At the optB88-vdW level, a (100) slab of CoAl6 (I4/mmm, #139) (5.6 Å film) shows a work function of 4.05 eV.
At the PBE level, a neutral chlorine antisite on the lithium site (next to 1 Br and 5 Cl) in ordered LiCl0.75Br0.25 (Cmmm, #65) (32-atom cell, from the pure elements) shows a defect formation energy of 4.50 eV.
According to WC, rock-salt YN (Fm-3m) (remark: doubtful: the gap is so narrow that the bands may be crossed or inverted) has a computed band gap of 0.10 eV. When it is measured, the band gap is 1.5 eV.
According to PBE+D3(BJ), a freestanding sheet of 1T-HfS2 (P-3m1, #164) (3 layers) has a hole mass (harmonic mean over directions) of 0.278 m_e.
According to PBE, the (0001) surface of ReFe3 (P63/mmc) (8.0 Å film) (remark: doubtful) has a density of states within about 0.2 eV of the Fermi level of 1.549 states/eV per atom.
At the PBEsol level, the (100) surface of PtNiSi2 (Pmn21) (3.5 Å film) (remark: doubtful: it includes the strain energy of another functional's geometry) shows a surface energy of 1.96 J/m2.
At the AM05 level, ordered Cd0.75Zn0.25Te0.75Se0.25 (Amm2, #38) shows a volume of 31.1 Å³/atom.
At the PBEsol level, a (100) slab of CuMnAs (P4/nmm, #129) (7.1 Å film) (remark: not the ground state) shows a surface energy of 1.13 J/m2.
According to LDA, a (001) slab of rock-salt ZrN (Fm-3m, #225) (13.8 Å film) (remark: doubtful: it includes the strain energy of another functional's geometry) has a surface energy of 1.79 J/m2.
According to PBE, Cu3VSeS3 (R3m) has an energy of formation of -0.59 eV/atom.
According to LDA, Y3Sc5N8 (Cmm2, #35) has a bulk modulus of 205 GPa.
At the PBE level, a (010) slab of TiSi (Cmmm, #65) (10.3 Å film) shows a work function of 3.67 eV.
At the PBE level, ScTaN2O (Cmmm, #65) shows a bulk modulus of 150 GPa.
At the r2SCAN level, antimony at the selenium position (next to 2 Pt and 1 Zr) in a sheet of ZrPt2Se3Te3 (11.1% Sb) shows a density of states within about 0.4 eV of the Fermi level of 0.176 states/eV per atom.
According to PBE, a (100) slab of ordered Sn0.5Si0.5O2 (P21, #4) (9.3 Å film) has an ionization energy of 8.12 eV.
At the PBE level, Zr substituting for Lu (site 1 of 3) in YLuO3 (P3m1) (16.7% Zr) shows a lattice constant a of 3.632 Å, a lattice constant c of 17.53 Å, a mean distance from the doped site to its 7 nearest neighbours of 2.315 Å and a change in volume per atom of -0.604 %.
At the PET-OMat-S (machine-learned potential) level, Al2B2P3N (Fmm2) shows a volume of 13.6 Å³/atom.
At the revPBE+D3(BJ) level, bromine at the sulfur position (next to 3 In) in ordered In0.5Ga0.5S0.5Se0.5 (P3m1, #156) (1 in 8) (remark: doubtful: it includes the strain energy of another functional's geometry) shows a substitution energy of 0.93 eV.
According to r2SCAN, MgCd2ZnO4 (Pmmm) has a density of 6.794 g/cm³, a mean distance to the nearest neighbour of 2.255 Å, a lattice constant a of 3.202 Å, a lattice constant b of 4.520 Å, a lattice constant c of 6.391 Å and a mean distance from Mg to its 6 nearest neighbours of 2.251 Å.
According to PET-OMAD-S (machine-learned potential), TiPdPt2Si3Ge (Pm, #6) has a shear modulus (Hill average) of 53.41 GPa, a Young's modulus (Hill average) of 143.8 GPa and a highest zone-centre vibration of the computed cell of 386.2 cm⁻¹.
At the r2SCAN level, a freestanding sheet of ordered Sn0.5Ge0.5Sb2Te4 (Cm, #8) (1 layer) shows a computed smallest direct gap of 0.421 eV.
According to PET-OMat-S (machine-learned potential), a (010) slab of GeSc2Se2Te2 (Imm2, #44) (8.6 Å film) has a surface energy of 0.22 J/m2.
According to PBE, the (100) surface of PtCu2 (C2/m) (4.0 Å film) has a work function of 4.94 eV.
At the r2SCAN level, tellurium at the phosphorus position (site 1 of 2) in Al3AsP2 (P3m1, #156) (1 in 18) shows a computed widest gap near the Fermi level of 1.673 eV and a computed gap between filled and empty levels of 0.000 eV.